Simulation summary

Calculations on Cl (C2/m, monoclinic) with DFT-LDA (remark: doubtful: it includes the strain energy of another functional's geometry) yield an energy relative to the I-43m structure of -101.4 meV/atom.